compound  symmetry  theory  remark  heat of formation [eV atom⁻¹]  experiment
Pt2Co3Cu3  C222  rev-vdW-DF2  -  0.0  -
Bi2NaNbO6  P21/c  GAM  doubtful: it includes the strain energy of another functional's geometry  -1.6  -
Ag2CuAu3I8  C2  r2SCAN meta-GGA  -  -0.2  -
InNi6Sc8Sn  P2/m  DFT-LDA  doubtful: it includes the strain energy of another functional's geometry  -0.5  -
B4AlSbP2As2  Imm2  r2SCAN meta-GGA  -  -0.1  -
MgGe2O5  C2/c  r2SCAN meta-GGA  -  -2.1  -
W2P3  C2/m  r²SCAN+D3(BJ)-ATM+SOC  -  -0.4  -
orthorhombic palladium monosilicide  -  DFT (PBEsol)  -  -0.6  formation enthalpy -57.8 kJ/mol, or -0.3 eV/atom
Sn2Ge3Te5  Cm  vdW-DF-cx  doubtful: it includes the strain energy of another functional's geometry  -0.2  -
Al3Ga2InSe3Te3  Cm  optB88-vdW  doubtful: it includes the strain energy of another functional's geometry  -0.6  -
AgSc4Zn  P4/mmm  WC  doubtful: it includes the strain energy of another functional's geometry  -0.2  -
CoNiPd2Sn8  I4/mmm  DFT (PBEsol)  -  -0.3  -
CNTa2  P-6m2  DFT-LDA  doubtful: it includes the strain energy of another functional's geometry  -1.1  -
SnGeTe2S2  C2  HSE06 hybrid DFT  -  -0.2  -
Fe8Ir  I4/mmm  PET-OMat-S (machine-learned potential)  -  0.0  -
GePbSi3  Imm2  DFT (PBEsol)  -  0.2  -
C5Ge3PbSn  R3m  DFT-LDA  doubtful: it includes the strain energy of another functional's geometry  0.9  -
AlAs3Ga5N3  P31m  DFT (PBEsol)  -  -0.2  -
Cd4S4TeZn  Imm2  HSE06 hybrid DFT  -  -0.7  -
barium iridate  C2/c  optPBE-vdW  doubtful: it includes the strain energy of another functional's geometry  -1.8  -
N7NbTi3Zr3  R3m  MACE-MPA-0 (machine-learned potential)  -  -1.6  -
AsCZr3  Cmcm  r²SCAN+rVV10  -  -1.2  -
Be8Hf3Zr  Fmmm  r2SCAN meta-GGA  -  -0.2  -
BrClI10Mn4  Imm2  vdW-DF2  doubtful: it includes the strain energy of another functional's geometry  -0.7  -
Ta2MnRu  P4/mmm  DFT (PBEsol)  -  -0.3  -
AgCuLaY  F-43m  r2SCAN meta-GGA  -  -0.2  -
Se4TaW  Pmma  HSE06 hybrid DFT  doubtful: it includes the strain energy of another functional's geometry  -0.8  -
CoNi2Si6  C2/m  MACE-MPA-0 (machine-learned potential)  -  -0.4  -
CaO4Sb  P-1  MACE-MPA-0 (machine-learned potential)  -  -2.1  -
SrCaHgAs2  Cmc21  WC  doubtful: it includes the strain energy of another functional's geometry  -0.9  -
ScZrFeGe2  C2/m  HSE06 hybrid DFT  -  -0.5  -
Au8Ag  I4/mmm  MS0  doubtful: it includes the strain energy of another functional's geometry  0.0  -